Calculated properties

Q: What does r2SCAN+rVV10 give for the reaction C6H4N3* + H2O → benzotriazole + OH* at a full inhibitor layer of benzotriazole (bound by benzotriazole + OH* → C6H4N3* + H2O; 4.2 per nm²) on amorphous HfO2 with 6.7×10¹⁴ OH/cm² (cell footprint 1.19 nm²) (remark: one patch of a glass that a learned potential made)?
A: The zero-point energy correction to the transition-state energy relative to the separated reactants is 0.02 eV.

Task: estimate the r2SCAN+rVV10 result for the reaction C4H12NSi* + H2O → C4H13NSi + OH* at a full inhibitor layer of bis(dimethylamino)dimethylsilane (bound by SiMe2(NMe2)2 → SiC4H12N* + C2H6N*; 1.3 per nm²) on bare C54-TiSi2(001) (1.57 nm² cell) (remark: the slab has a lower form).
Answer: zero-point energy correction to the transition-state energy relative to the separated reactants -0.08 eV